According to PBE+D3(BJ), AlIn3P2As2 (Fmm2, orthorhombic) (remark: doubtful: it includes the strain energy of another functional's geometry) has a mixing energy relative to In2PAs and Al2PAs in the P-4m2 structure of 2.723 meV/atom.